DFT results

At the SevenNet-0 (machine-learned potential) level, Bi2NbTaTi2 (space group #11) (m/n superlattice, m = 2, n = 2) shows a Hill-averaged shear modulus GH of 37.19 GPa, a Young's modulus (Voigt–Reuss–Hill average) of 100.0 GPa, a Poisson's ratio (Voigt–Reuss–Hill average) of 0.345, an aggregate compressional wave velocity VP of 3.812 km s⁻¹, a speed of sound (shear waves, polycrystal) of 1.854 km s⁻¹ and a θD from elastic constants of 227.9 K. According to HISS, IrHfSi (space group #62) has a cell volume per atom of 15.5 Å³ per atom. According to WC, SnWO4 (space group I41md) has a mean density of states in a window of roughly ±0.4 eV centred on EF of 0.493 states/eV per atom. At the BEEF-vdW level, CrGeO2 (space group R-3m) shows a magnetic moment of 0.73 μB/atom. According to SCAN, cubic perovskite SrSiO3 has an optical transition energy (median) of 12.57 eV. According to GGA-PBEsol, Nb5V5Pd2 (space group Pmmm) (1 + 1 superlattice) has a mean density of states in a window of roughly ±0.4 eV centred on EF of 1.169 states/eV per atom. According to MACE-MPA-0 (machine-learned potential), Ni8WV (space group #59) (m/n superlattice, m = 2, n = 2) has a formation enthalpy of -0.06 eV/atom. At the HSE level, SnPb2MgSe2S2 (space group #8) (m/n superlattice, m = 1, n = 1) shows a theoretical bandgap of 0.81 eV. At the GW (G₀W₀@HSE06) level, InN (space group #136) shows an optical transition energy (median) of 5.244 eV. According to SevenNet-l3i5 (machine-learned potential), MgZnC (space group R-3m) (2 + 2 superlattice) has a formation enthalpy of 0.29 eV/atom. At the GGA-PBEsol level, zircon-type TiSiO4 shows a hole eff. mass (directional harmonic avg.) of 1.829 mₑ. According to PET-MAD-S 1.6 (machine-learned potential), CdLaSi (space group #109) has a formation enthalpy of -0.55 eV/atom.